Calculated properties

Q: What does transition-state theory on RPBE with r2SCAN+rVV10's prefactor give for an isolated W adatom on Mo(110) with 25% Mg in the top layer (remark: not checked against measurements; the added element's arrangement is assumed)?
A: The surface-diffusion hop rate per path, lowest-barrier direction, 25 °C is 4.1e-25 s⁻¹, the surface-diffusion hop rate per path, lowest-barrier direction, 100 °C is 1.2e-17 s⁻¹, the surface-diffusion hop rate per path, lowest-barrier direction, 250 °C is 4e-09 s⁻¹ and the surface-diffusion hop rate per path, lowest-barrier direction, 400 °C is 0.00021 s⁻¹.

Task: estimate the LAK on r2SCAN geometries result for an O vacancy (charge +1; the missing O was bonded to 1 In and 2 Ga; nearest metals Ga at 1.6 Å, In at 1.8 Å, Ga at 2.6 Å, Ga at 3.3 Å and In at 3.4 Å) in amorphous indium-gallium oxide (1:2 In:Ga) (remark: not checked against measurements; a learned potential made the glass; this form is never the stable one in HSE06).
Answer: standard deviation σ of the entire In, Ga and H hyperfine pattern in ESR 123.3 mT, rms EPR linewidth ΔB_rms (whole pattern, In, Ga and H hyperfine structure, top-contributing nucleus left out) 59.5 mT and PR_spin (fraction of cell, ≈180 atoms) 0.044

Task: estimate the DD-PBE0 on HSE06 geometries result for Au on the Mg site in rock-salt magnesium oxide (charge +2, spin 1/2, about D4h symmetry, nucleus: Mg with 6 O at 2.05 to 2.18 Å, 3.04 Å from the atom with the most spin, mean of 8 alike) (remark: the isotropic part lacks core polarization).
Answer: isotropic hyperfine constant a(²⁵Mg) 0.75 MHz and anisotropic ²⁵Mg hyperfine coupling constant b (A∥ = a + 2b) -0.09 MHz

Q: What does HSE give for interstitial O near the interface of amorphous ZrO2 on amorphous Al2O3 (5.1 Å into the amorphous Al2O3 from interface 2, bonded to 2 O at charge +2, bonded to 3 Al at charge -2, Fermi level at the VBM of amorphous ZrO2, against O2 molecules) (remark: one site in one model; the defect moves or rebonds away from this site; not converged with the cell's size; not checked against measurements)?
A: The E^f (q = -2) is 4.99 eV.

Task: estimate the r2SCAN+rVV10 result for Ca on the Zn site in Mg1 Se2 Zn1 (P4̄m2) (ordered phase of the alloy).
Answer: net atomic charge of Ca from Bader analysis, defect charge state 0 1.48 e

Q: What does harmonic transition-state theory on rev-vdW-DF2 give for the formation of RuCl₃* and AlCl* from RuCl₄* and Al* on the Al/Ru-terminated RuAl (110) facet (remark: this method missed its lab check on barriers)?
A: The log10 of the forward rate constant in s⁻¹ at 200 °C, per site at unit coverages is 7.2, the log10 of the forward rate constant in s⁻¹ at 300 °C, per site at unit coverages is 8.3, the log10 of the forward rate constant in s⁻¹ at 400 °C, per site at unit coverages is 9.1 and the log₁₀(k_−1/s⁻¹), reverse step, per site with θ = 1 for each reacting adsorbate, T = 300 °C is 6.8.

Q: What does ωB97X-D3(BJ) give for an intermediate of the gas-phase ligand exchange V(N(CH3)2)4 + AlH3 → VH(N(CH3)2)3 + AlH2(N(CH3)2) (doublet, with both the old and the new bonds)?
A: The ΔS(298 K, 1 bar) relative to separated reactants is -182.9 J/(mol K), the internuclear distance R(V–Al) of the additional bond between the two reactant fragments is 2.83 Å, the Mayer bond order of the extra vanadium–aluminum bond connecting the two reactant fragments is 0.21, the sum of Hirshfeld charges on the atoms of the first reactant is 0.15 e and the total spin population on the atoms of the first reactant is 0.98.

Q: What does r2SCAN+rVV10 give for the band of the O-H stretch of weakly hydrogen-bonded OH bonded to Si (3 modes per cell) at the reacting site after the step O-MoCl4* + BEt3 → O-MoEtCl3* + BEt2Cl (earlier: MoCl5 binds at O-H and loses Cl as HCl) on (101) surface of α-cristobalite SiO₂ with 4.9 Q³ silanols/nm² (1.6 nm² per periodic cell) (remark: not checked against measurements; the product may have lower forms)?
A: The surface-normal component of the infrared intensity per cell is 210 km/mol.

Q: What does GGA-PBEsol give for the band of the rock of CH3 bonded to Si (mixed with the antisymmetric Si-C stretch of CH3 bonded to Si; the 2nd highest in wavenumber of 3 such; 2 modes per cell) at the reacting site after the step S-H* + SiMe3(NMe2) → S-SiMe3* + HNMe2 on H₂S/zb-ZnS(110) (one molecule per top-layer Zn, 1/3 dissociated into SH and H) (1.2 nm² per periodic cell) (remark: the product may have lower forms)?
A: The harmonic vibrational frequency (intensity-weighted average) is 751 cm-1.

Task: estimate the RPBE//rev-vdW-DF2 result for the reaction NiCp(NO)* → Ni(NO)* + (Cp)* on Si-terminated NiSi2(111) precovered with 15.6 Ni per nm² (1.15 nm² cell) (remark: the surface itself rearranges).
Answer: activation barrier relative to the adsorbed reactant 0.65 eV and ETS − E(gas-phase reactant) -0.20 eV

Q: What does r2SCAN+rVV10 give for the reaction Br(g) → Br(surface) on Br/ZrN(100) with 2.4 Br atoms nm⁻² adsorbed on the originally clean surface (0.84 nm² slab cell) (remark: not checked against measurements)?
A: The average reaction energy from zero to this coverage is -4.28 eV.

Task: estimate the rev-vdW-DF2 result for CH₃CHCH₂* dissociation to CH₃CHCH* and H* on C54-phase TiSi₂(131) with mixed Si/Ti termination (indexed with a < b < c) (remark: not checked against measurements).
Answer: ΔEr (each adsorbed species calculated separately) -0.09 eV

Q: What does RPBE on r2SCAN geometries give for Sb diffusing by the vacancy mechanism in vanadium aluminum carbide (P6₃/mmc) (substituting for Al, as a complex with a vacant Al site) (remark: not checked against measurements)?
A: The solute–vacancy binding energy (positive = attractive) is 0.51 eV.

Q: What does HSE06 on r2SCAN geometries give for a Ga atom (neighbours O at 1.82, 1.92, 1.95, 2.00 and 2.02 Å; nearest metal Ga at 2.78 Å; 6.78 Å from the defect) at an O vacancy holding one H (charge 0; as H on metal; the missing O was bonded to 2 In, 1 Ga and 1 Zn; nearest metals Ga at 1.8 Å, Zn at 2.0 Å, In at 2.3 Å, In at 3.6 Å and In at 3.7 Å) in amorphous InGaZnO4 (cooled at 270 K/ps) (remark: a learned potential made the glass; this form is never the stable one in HSE06)?
A: The atomic s spin population ρs in the PAW sphere is 0.004 electrons, the p-orbital spin population in the atom's PAW sphere is 0.004 electrons and the d-projected spin population within the atomic PAW sphere is 0.001 electrons.

Task: estimate the r2SCAN ΔSCF on HSE06 geometries result for a Ge atom (bonded to 3 Ge at 2.46 to 2.51 Å; 0.0 Å from the defect's centre; 2.0 Å into the Ge from the interface) at a Ge dangling bond (backed by three Ge) (charge -1; 2.0 Å into the Ge from the interface) in a stack of (001)Ge/GeO₂ structure (model no. 2) (remark: atoms' shifts narrowly missed their lab check; one small model of the interface).
Answer: ΔEB(Ge 2p) referenced to the mean EB inside the Ge without the defect -1.13 eV

Task: estimate the r2SCAN+rVV10 result for the etch step *Al + *OH + HF(g) + HF(g) → *Al-F + HF(g) + H2O(g) (HF turning OH into H2O, with a second HF as the proton's relay) on hydroxylated α-Al2O3(0001), with 15.3 bridging OH per nm² (1.37 nm² cell) (remark: not checked against measurements; a surface atom is also pulled from its site).
Answer: reaction energy from the separated reactants to the separated products 1.73 eV and ΔE_rxn (separated reactants → adsorbed products, before desorption) -0.58 eV

Q: What does PBE0-D4//rev-vdW-DF2 give for solid Zr(C11H19O2)4 (C11H19O2 has SMILES CC(C)C(=O)C=C([O-])CC(C)(C)C) (molecular crystal, space group C2/c, 2 formula units per primitive cell, hypothetical packing copied from the Hf analogue) (remark: the same calculation in rev-vdW-DF2 missed its lab check on differences between like compounds; melting and decomposition are ignored; this method overstates metal-organics' vapor pressures, on average over tenfold; a very soft mode may overstate the entropy and pressure)?
A: The vapour pressure at 25 °C expressed as log₁₀(p/Pa) is -5.7, the vapour pressure at 200 °C expressed as log₁₀(p/Pa) is 4.5, the vapour pressure at 250 °C expressed as log₁₀(p/Pa) is 6.2, the vapour pressure at 300 °C expressed as log₁₀(p/Pa) is 7.5 and the equilibrium sublimation temperature at p = 1 Torr is 416 K.

Q: What does ωB97M-V//ωB97X-D3(BJ) give for the gas-phase conversion of RhCl₃ to Rh(PH₂)Cl₂ via protonolysis by PH₃ with release of HCl (remark: this method missed its lab check on activation energies; a ground state's spin is unsure)?
A: The ΔH‡(298 K) relative to separated reactants on the triplet surface is -53.6 kJ mol⁻¹.

Q: What does r2SCAN+rVV10 give for a C adatom dangling bond above a second-layer C, backed by three Si, near the SiO₂/4H-SiC interface on the polar faces (0.5 Å into the amorphous SiO2 from interface 1, the Si face, (0001), of 4H-SiC against SiO2, total charge 0, reaction: C• + HF → C-F + H) (remark: one path at one site in one model; the released atom ends up bonded, not free; an end point may not be fully relaxed; the path dips below its start; not checked against measurements)?
A: The reaction energy is -0.37 eV.

Task: estimate the harmonic transition-state theory on r2SCAN+rVV10//rev-vdW-DF2 result for the reaction NH3* + F* → NH2* + HF* on Rh(111) precovered with 11.9 F per nm² (1.01 nm² cell) (remark: the same calculation in rev-vdW-DF2 missed its lab check on clean surfaces' barriers; an adsorbed state may be short-lived; the layer rearranges into a higher form than its reference, and a lower one may exist; the barrier may be too high, as the path starts above the reactants' lowest state; the saddle has no imaginary mode on a rigid slab; the slab's lower magnetic state isn't used).
Answer: log₁₀(k_−1/s⁻¹), reverse step, per site with θ = 1 for each reacting adsorbate, T = 300 °C -0.8

Q: What does RPBE on r2SCAN geometries give for Na on the Au site in purple plague (Fm3̄m) (remark: not checked against measurements)?
A: The Na impurity formation energy, referenced to bulk Na and bulk Au is 4.25 eV.

Q: What does DFT-LDA give for polar orthorhombic HfO₂ (space group Pca2_1) with 6.25% of the cations replaced by Ba and 6.25% by W (zero stress, single Hf₂₈Ba₂W₂O₆₄ SQS, single domain, axis 1 ∥ long axis, axis 3 ∥ P (fluorite reference)) (remark: not checked against measurements)?
A: The thin-film piezoelectric coefficient d33,f along c, substrate-clamped is -5.27 pm/V.

Q: What does r2SCAN + Landauer transport give for interstitial C at the Σ5 (310)[001] symmetric tilt grain boundary in θ-CuAl2 (2.2 solute atoms/nm²) (remark: this method missed its lab check on pure metals' clean boundaries; may include another fault beside the boundary; may not be converged)?
A: The solute-induced increase in specific grain boundary resistance is 0.388 fΩ m², the resistance–area product (RA) is 0.890 fΩ m², the electron reflection coefficient R (mean) is 45.1 % and the ballistic Landauer conductance per unit area is 0.5068 ×10¹⁵ S/m².

Task: estimate the r2SCAN with semicore states result for a Zn atom (bonded to 4 O at 1.92 to 2.11 Å) in amorphous gallium-zinc oxide (1:2 Ga:Zn) (quenched structure 6, no defects) (remark: such values missed their lab check; a learned potential made the glass).
Answer: zinc-67 quadrupolar coupling C_Q -19.2 MHz

Q: What does r2SCAN+rVV10//rev-vdW-DF2 give for a SiFI₂ surface species on NiSi(010) with Ni and Si in the outermost layer (axis lengths b < a < c) (remark: the same calculation in rev-vdW-DF2 missed its lab check)?
A: The formation energy with HF(g), SiH₄(g), HI(g) and H₂(g) as reference species is -4.27 eV.

Q: What does rev-vdW-DF2 give for the gas–solid reaction TiI₄(g) + SiCl₄(g) + 4 H₂(g) -> TiSi(s) + 4 HCl(g) + 4 HI(g) (remark: this method missed its lab check, putting depositions too far uphill)?
A: The reaction energy (electronic) is 5.89 eV, the free energy change of the reaction at 200 °C, 1 bar of each gas is 4.30 eV, the free energy change of the reaction at 300 °C, 1 bar of each gas is 3.99 eV and the free energy change of the reaction at 400 °C, 1 bar of each gas is 3.69 eV.

Q: What does r²SCAN give for an In atom (bonded to 6 O; 2.52 Å from the defect) at interstitial H (charge -1; as a hydroxyl; nearest metals Zn at 2.5 Å, In at 2.5 Å, Zn at 2.5 Å, Zn at 2.6 Å and In at 2.7 Å) in amorphous In-Ga-Zn oxide (In:Ga:Zn = 2:1:3) (remark: not checked against measurements; a learned potential made the glass; it may ionize in a larger cell; metals trap two of the electrons, and in HSE06 such forms are almost never as stable as charge +1; without the cell's charged background, about 0.2 eV higher per unit of positive charge; with the core hole its sign may differ)?
A: The initial-state chemical shift of the In 1s binding energy from its mean in the defect-free film is 0.30 eV and the initial-state chemical shift of the In 1s XPS binding energy from the same atom's defect-free value is 0.22 eV.

Q: What does rev-vdW-DF2 give for the band of the bend of OH bonded to Si (mixed with the Si-O stretch of OH bonded to Si; motion of the slab's own bonds; one mode per cell) at the reacting site after the step O-H* + HfCl4 → O-HfCl3* + HCl on Si(100)-(2×1) surface made up of H–Si–Si–OH dimers with all OH groups on one side of the row (1.2 nm² per periodic cell) (remark: the product may have lower forms)?
A: The harmonic frequency is 865 cm-1.

Q: What does r2SCAN + harmonic transition-state theory give for one additional H atom incorporated in an amorphous Ti₄₂C₁₇N₄₁ matrix (averaged over the simulated samples, no tunneling contribution) (remark: not checked against measurements; for H in metallic glasses such barriers are mostly above the measured ones; a learned potential made the glass; may be off by several orders of magnitude)?
A: The log10 diff. coeff. (m²/s) at 25 °C is -33.1, the log10 diff. coeff. (m²/s) at 100 °C is -27.7 and the log10 diff. coeff. (m²/s) at 400 °C is -18.1.

Q: What does HSE give for an oxygen vacancy near the a-Al₂O₃/β-Ga₂O₃(2̄01) interface (interface 1, depth 3.1 Å into a-Al₂O₃, 3 aluminum neighbors) (remark: one site in one model; one charge is only metastable; this method missed its lab check; includes rebonding)?
A: The vertical level above valence band of β-Ga2O3 (charge 0 to +1) is 2.72 eV, the Franck-Condon relaxation energy in charge state +1 after the vertical transition from 0 is 1.57 eV and the offset ΔQ of the potential energy minima in the configuration coordinate diagram, +1/0 is 2.8 amu^½ Å.

Task: estimate the r2SCAN+rVV10 result for the ligand transfer O* + POCl3 → O-POCl2* + Cl*, which hands Cl to a top Mo atom (originally bonded to 6 O) on clean α-MoO₃(010) (1.29 nm² slab cell) (remark: the slab may be too thin).
Answer: length of the newly formed Cl-Mo bond in the product 2.32 Å and length of the newly formed P-O bond in the product 1.57 Å

Q: What does G0W0@r2SCAN + r2SCAN relaxation energies give for S on O's site in ZrSiO4 (I41/amd) (remark: the host's gap may be too narrow; not converged with the cell's size; not checked against measurements)?
A: The (+2/0) thermodynamic transition level above the valence band edge is 1.97 eV.